## CaHgSn [P63mc]
HSE12s results
D(E) averaged from about 0.2 eV below to about 0.2 eV above E_F: 0.105 states/eV per atom

## NbMo [P4/nmm], (100) surface, 9.0 Å film
vdW-DF3-opt2 results
remark: doubtful
D(E) averaged from about 0.2 eV below to about 0.2 eV above E_F: 0.949 states/eV per atom

## BaPdGe₃, (100) thin film, about 9 Å thick, with Rh for the outermost Pd
DFT (r2SCAN) results
D(E) averaged from about 0.2 eV below to about 0.2 eV above E_F: 0.590 states/eV per atom

## ZrNbNiSi₂ [No. 12]
DFT (PBEsol) results
D(E) averaged from about 0.2 eV below to about 0.2 eV above E_F: 0.489 states/eV per atom

## La₂PtGa [No. 11], (100) surface, 5.7 Å film
r2SCAN+SOC results
D(E) averaged from about 0.2 eV below to about 0.2 eV above E_F: 0.943 states/eV per atom

## Mg₃La₄Co₂ [No. 10]
HSE03 results
D(E) averaged from about 0.2 eV below to about 0.2 eV above E_F: 0.849 states/eV per atom

## BaPd₂GaSb [No. 129], (100) surface, 4.6 Å film
DFT (PBEsol) results
D(E) averaged from about 0.2 eV below to about 0.2 eV above E_F: 0.535 states/eV per atom

## Ag₂PdSn [No. 187], (11-20) surface, 7.5 Å film
DFT (PBEsol) results
remark: doubtful
D(E) averaged from about 0.2 eV below to about 0.2 eV above E_F: 0.481 states/eV per atom

## tungsten diphosphide (WP₂) [No. 12]
DFT (r2SCAN) results
D(E) averaged from about 0.2 eV below to about 0.2 eV above E_F: 0.269 states/eV per atom

## BaPdGe₂ [No. 166]
DFT (r2SCAN) results
D(E) averaged from about 0.2 eV below to about 0.2 eV above E_F: 0.339 states/eV per atom
average v_F: 5.805 10⁵ m/s

## Pd₂AuZn₆ [No. 189]
TM results
D(E) averaged from about 0.2 eV below to about 0.2 eV above E_F: 0.306 states/eV per atom

## Ti6SnSb2 [P-62m]
TASK results
D(E) averaged from about 0.2 eV below to about 0.2 eV above E_F: 0.531 states/eV per atom

## ordered In₀.₅Ga₀.₅Bi, (110) thin film, about 13 Å thick (on the ordered crystal's own axes), with P for the outermost Bi
WC results
remark: doubtful
D(E) averaged from about 0.2 eV below to about 0.2 eV above E_F: 0.409 states/eV per atom

## Ir₂Zn₂B [No. 127], (100) surface, 5.7 Å film
r2SCAN+SOC results
D(E) averaged from about 0.2 eV below to about 0.2 eV above E_F: 0.469 states/eV per atom

## V₂Mo, (110) thin film, about 11 Å thick, with Nb for the outermost V
DFT (r2SCAN) results
D(E) averaged from about 0.2 eV below to about 0.2 eV above E_F: 0.788 states/eV per atom

## LaYAgZn [No. 99], (110) surface, 5.1 Å film
r2SCAN+SOC results
D(E) averaged from about 0.2 eV below to about 0.2 eV above E_F: 1.227 states/eV per atom

## LuPtAl [Pnma], (001) surface, 11.5 Å film
HSEsol+SOC results
D(E) averaged from about 0.2 eV below to about 0.2 eV above E_F: 0.482 states/eV per atom

## BaPt2CuGa4 [R-3m], (10-10) surface, 4.9 Å film
r2SCAN-L results
remark: doubtful
D(E) averaged from about 0.2 eV below to about 0.2 eV above E_F: 0.404 states/eV per atom

## BaSr₂Pd₂ [No. 36], (110) surface, 13.2 Å film
mBEEF results
D(E) averaged from about 0.2 eV below to about 0.2 eV above E_F: 0.486 states/eV per atom

## HfAgCuIn [No. 216]
r2SCAN+SOC results
D(E) averaged from about 0.2 eV below to about 0.2 eV above E_F: 0.329 states/eV per atom
average v_F: 7.380 10⁵ m/s

## Ru₃Co₂Cu [No. 38]
hybrid DFT (HSE06) results
D(E) averaged from about 0.2 eV below to about 0.2 eV above E_F: 0.544 states/eV per atom
near-E_F spin polarization: -10.70 %
largest on-site spin moment: 2.152 μ_B

## Co₅Pd [No. 123], (110) surface, 7.2 Å film
DFT (PBEsol) results
D(E) averaged from about 0.2 eV below to about 0.2 eV above E_F: 1.234 states/eV per atom
near-E_F spin polarization: -77.57 %
largest on-site spin moment: 1.903 μ_B

## VAu₃ [No. 129], (100) surface, 4.7 Å film
hybrid DFT (HSE06) results
D(E) averaged from about 0.2 eV below to about 0.2 eV above E_F: 0.255 states/eV per atom

## PtNiZn3 [C2/c], (010) surface, 13.6 Å film
WC results
D(E) averaged from about 0.2 eV below to about 0.2 eV above E_F: 0.310 states/eV per atom